Calculated properties

Compound & Symmetry & System & experiment & Theory & Calculated max. energy gap near E_F [eV] & Calculated energy gap between occupied and unoccupied states [eV] \\
\hline
Cd5HgSSe5 & R3 & neutral hydrogen at an interstitial site, 24-atom cell & - & r²SCANh & 0.823 & 0.000 \\
Sc3In3Ga2N8 & Cm & neutral In-on-Ga antisite (6-fold site), 48-atom cell & - & DD-RSH-CAM & 2.388 & 2.388 \\
cuprite (Cu2O) & - & indium on the copper site, 1 in 32 & undoped Cu2O (Pn-3m): band gap 2.17 eV & AM05 & 0.608 & 0.608 \\
HfS3 & P2_1/m & copper on the sulfur site (site 1 of 3), 1 in 24 & undoped HfS3 (ZrSe3 type, P21/m): optical gap 1.95 eV (diffuse reflectance spectroscopy) & HSE06+D3(BJ) & 1.249 & 0.000 \\